amorphous As39Te9Se52 / DFT-r2SCAN (remark: a learned potential made the glass) / ε(0) 13.9
amorphous (Nb2O5)0.307(GeO2)0.523(TiO2)0.17 / DFT-r2SCAN (remark: a learned potential made the glass) / ε(0) 14.1
amorphous (Al2O3)0.437(HfO2)0.413(La2O3)0.151 / DFT-r2SCAN (remark: a learned potential made the glass) / ε(0) 14.7
amorphous Al60Zr29La11 oxide / DFT-r2SCAN (remark: a learned potential made the glass) / ε(0) 14.6
amorphous Al57Hf15Ti15Si13 oxide / DFT-r2SCAN (remark: a learned potential made the glass) / ε(0) 11.1
amorphous Ti61Ta33Nb6 oxide / DFT-r2SCAN (remark: a learned potential made the glass) / ε(0) 26.1
amorphous (TiO2)0.568(ZnO)0.295(Ta2O5)0.136 / DFT-r2SCAN (remark: a learned potential made the glass) / ε(0) 22.3
amorphous Hf0.62La0.38O1.164N0.431 / DFT-r2SCAN (remark: a learned potential made the glass) / ε(0) 22.9
amorphous Al0.37Si0.34B0.29O1.133N0.358 / DFT-r2SCAN (remark: a learned potential made the glass) / ε(0) 6.10
amorphous Zr0.4Y0.25Sr0.23Hf0.12O0.69N0.637 / DFT-r2SCAN (remark: a learned potential made the glass) / ε(0) 22.9
amorphous (ZnO)0.8(GeO2)0.2 / DFT-r2SCAN (remark: a learned potential made the glass) / ε(0) 11.7
amorphous (SiO2)0.684(Al2O3)0.316 / DFT-r2SCAN (remark: a learned potential made the glass) / ε(0) 5.67
amorphous (HfO2)0.71(Al2O3)0.258(Nb2O5)0.032 / DFT-r2SCAN (remark: a learned potential made the glass) / ε(0) 15.1
amorphous Si71Sr19La10 oxynitride with 63% N / DFT-r2SCAN (remark: a learned potential made the glass) / ε(0) 11.5
amorphous (In2O3)0.65(Al2O3)0.35 / DFT-r2SCAN (remark: a learned potential made the glass) / ε(0) 14.2
amorphous Si73La15B12 oxide / DFT-r2SCAN (remark: a learned potential made the glass) / ε(0) 6.32
amorphous Ge12As17Sb27Se44 / DFT-r2SCAN (remark: a learned potential made the glass) / ε(0) 17.4
amorphous Si0.7Al0.23Y0.07O0.489N0.908 / DFT-r2SCAN (remark: a learned potential made the glass) / ε(0) 9.21
amorphous (ZrO2)0.889(Y2O3)0.072(Al2O3)0.039 / DFT-r2SCAN (remark: a learned potential made the glass) / ε(0) 21.8
amorphous Ge6Sb42Te20Se32 / DFT-r2SCAN (remark: a learned potential made the glass) / ε(0) 36.2
amorphous La89Si11 oxide / DFT-r2SCAN (remark: a learned potential made the glass) / ε(0) 24.5
amorphous Al48Si36Hf16 oxide / DFT-r2SCAN (remark: a learned potential made the glass) / ε(0) 7.94
amorphous (SnO2)0.602(In2O3)0.136(GeO2)0.261 / DFT-r2SCAN (remark: a learned potential made the glass) / ε(0) 14.2
amorphous Hf74Si19Al7 oxynitride with 48% N / DFT-r2SCAN (remark: a learned potential made the glass) / ε(0) 18.1